SevenNet-0 (machine-learned potential) gives CaLa2Zn3 (P4/mmm) an E_form of -0.31 eV per atom.
r2SCAN meta-GGA predicts that Fr₂AsIBr₄ (I4mm, No. 107) (fixed Fr₂PIBr₄ cell) has a wavenumber of the lowest-lying optical phonon at the Brillouin zone centre (negative if imaginary) of 26.89 1/cm, a mean electronic dielectric constant ε∞ of 3.402, a long-wavelength index of refraction (isotropic average) of 1.844 and a refractive index difference ne − no of -0.129.